Computed values

## monoclinic Bi<sub>3</sub>Sb<sub>5</sub> in #8, Cm configuration, 42% heteroatomic pairs
PBE+D3(BJ) results
relative energy vs. R3m ordering: 13.21 meV atom⁻¹